First-principles data

| Compound | Symmetry | Method | Electron mass parallel to the b-axis [m0] | m_e* (7° from [001]) [m0] | Electron eff. mass (7° off the (100) normal) [m0] |
|---|---|---|---|---|---|
| Cs5N2I4 | P2/m | r²SCAN+rVV10 | 1.8 | 3.5 | 29 |